{"compound": "WZrS4", "space_group": "P-6m2", "method": "SCAN", "remark": "doubtful: it includes the strain energy of another functional's geometry", "heat of formation [eV per atom]": -1.10}
{"compound": "TiTaNbC3", "space_group": "I4mm, tetragonal", "method": "PBEsol", "heat of formation [eV per atom]": -0.78}
{"compound": "ordered AgInSe0.5S1.5", "space_group": "C2, monoclinic", "method": "r2SCAN", "heat of formation [eV per atom]": -0.58}
{"compound": "Li2Sn2C3", "space_group": "R3m, rhombohedral", "method": "PET-OMAD-S (machine-learned potential)", "cell volume per atom [Å3/atom]": 13.9}
{"compound": "Be2CoO3F", "space_group": "R-3c", "method": "r2SCAN", "net spin moment [μB/atom]": 0.57}
{"compound": "WVCN", "space_group": "Pmm2", "system": "at 4 GPa", "method": "PET-MAD-S 1.6 (machine-learned potential)", "cell volume per atom [Å3/atom]": 9.5}
{"compound": "B2 RuAl", "space_group": "Pm-3m, cubic", "system": "+1.5% biaxial strain parallel to (111), zero out-of-plane strain", "method": "PET-MAD-S 1.6 (machine-learned potential)", "strain energy per atom [meV per atom]": 8.527, "mean in-plane stress σ_∥ (positive = tensile) [GPa]": 6.628}
{"compound": "Ga3AlN2AsP", "space_group": "Cm, monoclinic", "system": "ε_biax = -0.75% in the (010) plane", "method": "LDA", "longest center-to-vertex distance in the N coordination polyhedron [Å]": 2.042, "out-of-plane strain ε_⊥ for the (010) orientation [%]": 0.576}
{"compound": "epsilon-Ag3Sn", "space_group": "Pmmn", "system": "-2.4% biaxial strain in the (001) plane", "method": "MACE-MPA-0 (machine-learned potential)", "strain energy per atom [meV per atom]": 5.659, "mean in-plane stress σ_∥ (positive = tensile) [GPa]": -2.000}
{"compound": "In2SeS", "space_group": "Pm", "system": "-3% uniaxial strain along [100]", "method": "PBE+D3(BJ)", "remark": "without LO-TO splitting", "ω_max(Γ) [cm⁻¹]": 287}
{"compound": "As2S3", "space_group": "C2/m", "method": "HSE06@PBE", "computed E_g^dir [eV]": 1.603, "observed": "As2S3 (phase not stated): smallest direct gap = 2.9 eV (single crystal, 10 K, strong direct-transition edge, optical absorption)"}
{"compound": "TiSi2O6", "space_group": "C222, orthorhombic", "system": "ε_biax = +2.4% in the (100) plane", "method": "GLLB-SC", "remark": "doubtful", "conduction-band effective mass [m_0]": 4.13}
{"compound": "BaSnHf2O6", "space_group": "Pmm2, orthorhombic", "system": "ε_biax = -0.8% in the (001) plane", "method": "PBEsol", "conduction-band effective mass [m_0]": 0.90}
{"compound": "CuInF2Cl2", "space_group": "P4mm, tetragonal", "method": "RPBE", "average DOS within approximately ±0.2 eV of the Fermi level [states/eV per atom]": 0.227}
{"compound": "TiNiGe2", "space_group": "Pmn21", "system": "-2.25% biaxial strain in the (001) plane, other dimensions held", "method": "SCAN", "computed energy band gap [eV]": 0.00}
{"compound": "ordered AlP0.75As0.25", "space_group": "R-3m, rhombohedral", "method": "PBEsol", "density ρ [g/cc]": 3.469, "average nearest-neighbor distance ⟨d_NN⟩ [Å]": 2.517, "lattice parameter along the a axis [Å]": 3.581, "c lattice constant [Å]": 35.65, "average nearest-neighbor distance at the 6-coordinate Al site [Å]": 2.547}
{"compound": "ordered Sn0.25Si0.25Ge0.5", "space_group": "Cm, monoclinic", "method": "r2SCAN", "shortest bond length from Si to its first coordination sphere [Å]": 2.390, "longest center-to-vertex distance in the Si coordination polyhedron [Å]": 2.455}
{"compound": "InAl2N3", "space_group": "Cm", "system": "-0.8% biaxial strain in the (100) plane", "method": "PBE", "lattice parameter along the a axis [Å]": 12.12, "unit-cell edge length b [Å]": 3.228, "c lattice constant [Å]": 7.683, "density ρ [g/cc]": 4.806, "average nearest-neighbor distance ⟨d_NN⟩ [Å]": 1.937, "shortest bond length from Al to its first coordination sphere [Å]": 1.859}
{"compound": "ordered Cs2Na0.5Li0.5SbCl6", "space_group": "I4/mmm, tetragonal", "system": "ε_[001] = -2%, uniaxial", "method": "PET-OMat-S+D3(BJ) (machine-learned potential)", "strain energy per atom [meV per atom]": 1.966, "uniaxial normal stress (compression negative) [GPa]": -1.062}
{"compound": "Lu2Co2Al", "space_group": "Fdd2, orthorhombic", "method": "PBE", "lattice parameter along the a axis [Å]": 9.581, "unit-cell edge length b [Å]": 14.09, "c lattice constant [Å]": 5.238}
{"compound": "alpha-Al2O3", "method": "PBE", "computed energy band gap [eV]": 6.14, "observed": "band gap = 8.7 eV (α, single crystal)"}
{"compound": "ordered PbSe0.5Te0.5", "space_group": "R-3m, rhombohedral", "system": "under 1 GPa", "method": "PBEsol", "cell volume per atom [Å3/atom]": 30.1}
{"compound": "MoNbAl6", "space_group": "C2/m, monoclinic", "system": "under 8 GPa", "method": "CHGNet 0.3.0 (machine-learned potential)", "cell volume per atom [Å3/atom]": 14.5}
{"compound": "ZnTiO2Cl2", "space_group": "Pmm2, orthorhombic", "method": "PBE+D3(BJ)", "cell volume per atom [Å3/atom]": 16.7}
{"compound": "Cu3Al3N2F6", "space_group": "P-4m2, tetragonal", "method": "PBE", "remark": "doubtful: the gap is so narrow that the bands may be crossed or inverted", "computed energy band gap [eV]": 0.06}
{"compound": "Sb3GaAs4", "space_group": "P3m1", "method": "PBEsol", "lattice parameter along the a axis [Å]": 4.743, "c lattice constant [Å]": 11.80, "density ρ [g/cc]": 5.309, "average nearest-neighbor distance ⟨d_NN⟩ [Å]": 2.677, "shortest bond length from As to its first coordination sphere [Å]": 2.580, "longest center-to-vertex distance in the As coordination polyhedron [Å]": 2.755}
{"compound": "Ge2Y2Te5", "space_group": "P-3m1", "method": "HSE06", "computed E_g^dir [eV]": 1.323}
{"compound": "V2SnO5", "space_group": "Cmc21, orthorhombic", "method": "PBE+U", "cell volume per atom [Å3/atom]": 11.4}
{"compound": "ordered PdGe0.25Si0.75", "space_group": "Pm, monoclinic", "system": "-3% biaxial strain parallel to (010), zero out-of-plane strain", "method": "LAK", "computed energy band gap [eV]": 0.00}
{"compound": "ordered Tl2CTe0.5Se0.25S0.25", "space_group": "R3m, rhombohedral", "system": "ε_biax = -2% in the (11-20) plane", "method": "PBEsol", "computed energy band gap [eV]": 0.00}
{"compound": "Fe3PtNi4", "space_group": "R-3m, rhombohedral", "system": "ε_biax = +2.25% in the (0001) plane", "method": "AM05", "computed energy band gap [eV]": 0.00}
{"compound": "ordered Ta1.5Nb1.5Si2", "space_group": "Amm2, orthorhombic", "system": "+1.6% biaxial strain parallel to (001), zero out-of-plane strain", "method": "PET-OMat-S (machine-learned potential)", "strain energy per atom [meV per atom]": 10.82, "mean in-plane stress σ_∥ (positive = tensile) [GPa]": 6.551}